First-principles data

- CuPt-ordered Ga2PAs (R3m): SCAN atomic volume 21.4 Å^3/atom